Task: estimate the r2SCAN with HSE06 band edges result for holmium substituting for silver in Ag2InAlO4 [#164] (at the chemical potentials of the host's decomposition phases) (remark: further charges may be stable).
Answer: E_f(q = +2, EF = E_VBM) 2.50 eV and E_f(q = +1, EF = E_VBM) 4.48 eV